With hybrid DFT (HSE06), we obtain for AgGe (Cmcm, no. 63) a mean atomic volume of 18 Å3/atom. With WC, we obtain for LiCuInAlSe4 (I-4) an electron band mass of 0.15 m0.